Simulation summary

gas-phase reaction MoEt5 → MoHEt4 + C2H4
functional: PBE0-D3(BJ)
magnitude of the transition state's imaginary frequency: 162 cm-1
C-H distance in the transition state (breaking bond): 1.858 Å
Mo-C distance in the transition state (breaking bond): 2.691 Å
Mo-H distance in the transition state (forming bond): 1.667 Å

gas-phase reaction Ni(EtCp)2 + H2O → Ni(EtCp)(OH) + EtCpH
functional: PBE0-D3(BJ)
magnitude of the transition state's imaginary frequency: 764 cm-1
O-H distance in the transition state (breaking bond): 1.400 Å
Ni-C distance in the transition state (breaking bond): 3.186 Å
C-H distance in the transition state (forming bond): 1.261 Å
Ni-O distance in the transition state (forming bond): 1.910 Å

gas-phase reaction SiH3(StBu) → SiH3(SH) + Me2C=CH2
functional: PBE0-D3(BJ)
magnitude of the transition state's imaginary frequency: 984 cm-1
C-H distance in the transition state (breaking bond): 1.200 Å
S-C distance in the transition state (breaking bond): 2.922 Å
S-H distance in the transition state (forming bond): 1.986 Å

the gas-phase reaction SeHI → Se + HI
functional: PBE0-D3(BJ)
magnitude of the transition state's imaginary frequency: 866 cm-1
Se-H distance in the transition state (breaking bond): 2.361 Å
Se-I distance in the transition state (breaking bond): 2.597 Å
I-H distance in the transition state (forming bond): 1.641 Å